Computed values

With r²SCAN+rVV10, we obtain for Hf0.5Zr0.5O2 (Pca2₁) ((001) film, -3% biaxial strain, one Hf16Zr16O64 SQS) an effective coordination number of Hf of 6.8, a mean bond length of Hf of 2.109 Å, an effective coordination number of Zr of 6.8, a mean bond length of Zr of 2.120 Å, an effective coordination number of O of 3.4 and a mean bond length of O of 2.112 Å.

With r2SCAN, we obtain for an O atom (bonded to 2 In and 1 Ga; 2.74 Å from the defect) at an O vacancy holding one H (charge -1; as H on metal; the missing O was bonded to 1 In, 1 Ga and 2 Zn; nearest metals In at 1.4 Å, In at 2.1 Å, In at 2.1 Å, Zn at 3.0 Å and Ga at 3.4 Å) in amorphous oxide with a metal composition of In:Ga:Zn = 4:2:3 (remark: not checked against measurements; a learned potential made the glass; metals trap two of the electrons, and in HSE06 such forms are almost never as stable as charge +1; without the cell's charged background, about 0.2 eV higher per unit of positive charge; with the core hole its sign may differ) an initial-state O 1s binding-energy shift (relative to its element's mean in the defect-free film) of -0.18 eV and an initial-state O 1s binding-energy shift (relative to the same atom without the defect) of -0.17 eV.

Calculations on wurtzite AlN doped with 16.7% La on the cation sites (single-domain (0001) epitaxial film, +2% biaxial strain, alloy modeled by one Al40La8N48 SQS) with r²SCAN+rVV10 (remark: this method missed its lab check) yield a piezoelectric constant d33,f of a clamped film (along its normal) of 5.36 pm/V.

With binary-encounter-Bethe (BEB) theory on Hartree-Fock orbitals with an ωB97M-V threshold, we obtain for gaseous MoI (name: molybdenum monoiodide) (remark: not checked against measurements; its ionization threshold is unsure; Hartree-Fock's electronic state may differ from DFT's) a total electron-impact ionization cross section at 50 eV of 12.1 Å², a total electron-impact ionization cross section at 70 eV of 11.8 Å², a total electron-impact ionization cross section at 100 eV of 10.9 Å², a total electron-impact ionization cross section at 200 eV of 8.06 Å², a total electron-impact ionization cross section at 500 eV of 4.52 Å² and a total electron-impact ionization cross section at 1000 eV of 2.69 Å².

With r²SCAN+rVV10//rev-vdW-DF2, we obtain for the surface reaction Al(N(CH3)2)Cl2(ads) → AlCl2(ads) + N(CH3)2(ads) on the Al termination of RuAl(100) (remark: this method puts whole depositions too far uphill) a reaction energy (each species adsorbed separately) of 1.39 eV.

With PW6B95-D3(BJ)//ωB97X-D3(BJ), we obtain for the gas-phase abstraction Rh(Me-amd)(CO)2 + H → Rh(CH3NC(CH3)NCH2)(CO)2 + H2 (Me-amd: N,N'-dimethylacetamidinate) (remark: the same calculation in ωB97M-V missed its lab check on activation energies) an activation enthalpy at 298 K (from separated reactants, doublet path) of 0.0 kJ/mol.

Calculations on one Kr atom in vitreous SiO2 (one amorphous cell, at its Si8O8 ring bottleneck, nearest atom 2.05 Å from the center in the gas-free matrix, minimum penetrant–matrix distance Kr–O 2.69 Å) with PBE0-D3(BJ) on r²SCAN+rVV10 geometries (remark: not checked against measurements; a learned potential made the glass) yield a barrier to permeation (highest point of the easiest path through the glass, relative to the free gas) of 1.62 eV and a barrier to diffusion (highest point of the easiest path through the glass, relative to the lowest site) of 1.93 eV.

Calculations on carbon at the coincidence interface of copper (111) with silicon-terminated 3C-SiC(111) (area per solute 0.72 nm², supercell with 13:9 surface cells, rotation angle 13.9°, in-plane strains in SiC of -1.4% and -1.4%) with RPBE (remark: the same calculation in r2SCAN missed its lab check; an idealized interface, with no sites tried inside the SiC; the conductor would break within itself first; includes a transfer of charge that parted faces wouldn't have) yield a Rice-Wang change in the work of separation per solute atom (negative if embrittling) (solute on the SiC fracture surface) of -1.78 eV.

Calculations on the gas-phase ion-pair formation e⁻ + AsMe2(NHMe) → AsMe2⁻ + NHMe⁺ (rearranged) + e⁻ with ωB97M-V//ωB97X-D3(BJ) (remark: not checked against measurements) yield a thermochemical threshold energy at 0 K of 7.96 eV.

Calculations on an O atom (bonded to 1 In, 1 Ga and 2 Zn; 3.51 Å from the defect) at an O vacancy (charge 0; the missing O was bonded to 2 In and 2 Zn; nearest metals Zn at 1.7 Å, In at 1.9 Å, In at 2.1 Å, Zn at 2.6 Å and Zn at 3.2 Å) in a-InGaZnO4 (cooling rate 270 K/ps) with LAK on r²SCAN geometries (remark: such values missed their lab check; a learned potential made the glass) yield a quadrupole coupling C_Q of ¹⁷O of 2.56 MHz.

With ωB97M-V//ωB97X-D3(BJ), we obtain for gaseous Al(C5Me5)Me2 (name: dimethyl(pentamethylcyclopentadienyl)aluminium) (remark: the ion is at best metastable) a root-mean-square radius of the extra electron's orbital in the rearranged anion of 2.5 Å.

With r²SCAN+rVV10, we obtain for the reaction Cl* + H* → HCl(g) (recombinative desorption) at the two atoms of the upper terrace's last dimer (Si-Cl and Si-H) on H-covered Si(001)-(2×1) with rebonded SB step edges, apart from the reacting sites (A = 4.73 nm² per surface cell) (remark: a bare dimer is flat rather than buckled in some state) a Cl-H distance at the transition state (a bond that the reaction forms) of 1.33 Å, a Si-H distance at the transition state (a bond that the reaction breaks) of 2.40 Å, a Si-Cl distance at the transition state (a bond that the reaction breaks) of 3.15 Å and a lower bound on the transition state's imaginary frequency of 37 cm-1.

Calculations on B2 RuGa (Pm-3m, #221) (r2SCAN-relaxed structure) with r²SCAN + Boltzmann transport with a constant mean free path (remark: this method missed its lab check) yield an ordinary weak-field Hall coefficient at 295 K (negative if electron-like) of 1.45 ×10⁻¹⁰ m³/C.

Calculations on CrB-type YSi (after r2SCAN structural relaxation, unit cell with c < a < b) with PBEsol yield a mean Fermi velocity of 4.76 ×10⁵ m/s.

With CCSD(T)//ωB97X-D3(BJ), we obtain for gas-phase formation of the bare Au⁺ ion via e⁻ + Au(C2H4) → Au⁺ + C2H4 + 2e⁻ (remark: not checked against measurements) a thermochemical threshold energy at 0 K of 9.67 eV.

Calculations on InP (F-43m) with Be replacing 3.12% of the In atoms (6.1×10²⁰ cm⁻³) (periodic doping, neutral charge state, lattice vectors held at pristine r2SCAN+rVV10 values, SOC off) with TASK on r²SCAN geometries (remark: the same calculation in HSE06 missed its lab check) yield a rise of the absorption edge (undoped host with as many holes in rigid bands) of 0.329 eV, an optical effective mass (undoped host with as many holes in rigid bands) of 0.497 m_e and a unscreened plasma energy (undoped host with as many holes in rigid bands) of 1.30 eV.

Calculations on O-deficient orthorhombic Pca2_1 ZrO2 with uncompensated vacancies on 1.56% of the O sites ((001)-oriented film, +2% biaxial strain, Zr32O63 supercell) with PBEsol (remark: not checked against measurements) yield a lattice constant a of 5.360 Å, a lattice constant b of 5.152 Å and a lattice constant c of 4.999 Å.

Calculations on gaseous i-Si4H10 (name: isotetrasilane) with CCSD(T)//ωB97X-D3(BJ) (remark: not checked against measurements) yield an adiabatic electron affinity of 0.01 eV and an anion vertical detachment energy of 1.12 eV.

With rev-vdW-DF2//r²SCAN+rVV10, we obtain for the reaction [C11H19O2]* + Mo(CO)6 → [C11H19O2]Mo(CO)5* + CO at a full inhibitor layer of 2,2,6,6-tetramethyl-3,5-heptanedione (enol) (bound by Hthd + NH2* → C11H19O2* + NH3; 1.7 per nm²) on amorphous Si3N4 with 4.3 NH2 and 4.3 NH per nm² (1.16 nm² cell) (remark: not checked against measurements; its edge-sharing tetrahedra may be unusually reactive; one patch of a glass that a learned potential made; the slab has a lower form) a transition-state energy (relative to the separated reactants) of 1.66 eV, an activation barrier (from the adsorbed state) of 2.01 eV, a reaction energy (from the separated reactants to the adsorbed products) of 1.26 eV and a reaction energy (from the separated reactants to the separated products) of 1.28 eV.

With LC-ωPBE-D3(BJ)/SMD//B3LYP-D4 with no outer waters and a literature proton hydration energy, we obtain for the ionization of [Sn(NH3)2(H2O)2]²⁺ in water to H⁺ and the conjugate base [Sn(NH3)2(OH)(H2O)]⁺ (remark: the same calculation in ωB97M-V/SMD missed its lab check; the method's mean absolute error on like measurements is 4.1 log units) a pKa at 25 °C of 3.0.

Calculations on the reaction Hf(NMe2)4 → C8H23HfN4* + H* (by C-H scission; Hf(NMe2)4 = tetrakis(dimethylamido)hafnium) at a full inhibitor layer of pyridine (bound by pyridine → C5H4N* + ½ H2; 4.7 per nm²), less one molecule per cell, on clean Cu(111) (1.48 nm² surface unit cell, gas-phase pressure of 10 Pa) with transition-state theory on r²SCAN+rVV10 (remark: not checked against measurements; a product has no bond to the surface, and might desorb; assumes that the H is carried off; from a constrained structure, not a true saddle; with estimated vibrations) yield a log10 of the net rate per site in s⁻¹, ignoring competing reactions (150 °C) of -11.1, a log10 of the net rate per site in s⁻¹, ignoring competing reactions (250 °C) of -10.0 and a log10 of the net rate per site in s⁻¹, ignoring competing reactions (350 °C) of -9.3.

With r2SCAN, we obtain for an O atom (neighbours Ga at 1.85 Å (which has 3 O), Ga at 1.93 Å (4 O), Ga at 2.04 Å (5 O); 2.67 Å from the defect) at an O vacancy (charge +1; the missing O was bonded to 3 Ga; nearest metals Ga at 1.7 Å, Ga at 1.8 Å, Ga at 2.3 Å, Ga at 2.7 Å and Ga at 3.4 Å) in amorphous indium gallium oxide with an atomic In:Ga ratio of 1:5 (remark: not checked against measurements; a learned potential made the glass; the structure isn't a minimum in HSE06; this form is never the stable one in HSE06) an isotropic ¹⁷O hyperfine coupling of -62.0 MHz, a principal ¹⁷O hyperfine value (smallest in size) of -45.1 MHz, a principal ¹⁷O hyperfine value (middle in size) of -46.3 MHz and a principal ¹⁷O hyperfine value (largest in size) of -94.6 MHz.

With ωB97X-D3(BJ), we obtain for the transition state for the gas-phase abstraction reaction HfCl4 + SiCl3 → HfCl3 + SiCl4 (on the S = 1/2 spin surface) a net spin population on the first reactant's atoms of 0.48.

With r²SCAN+rVV10, we obtain for an unsupported 8-cation-layer ZrO2 (-101) slab cleaved from the monoclinic P21/c phase (3 H2O(ads) per side per cell, cell area 35 Å²) (remark: not checked against measurements) a mean bond length of O bound to 3 cations (at the surface) of 2.10 Å, a mean Bader charge of O bound to 3 cations (at the surface) of -1.30 e, a mean bond length of OH bound to 1 cation (at the surface) of 2.11 Å, a mean Bader charge of OH bound to 1 cation (at the surface) of -0.69 e, a mean bond length of OH bound to 2 cations (at the surface) of 2.15 Å and a mean Bader charge of OH bound to 2 cations (at the surface) of -0.68 e.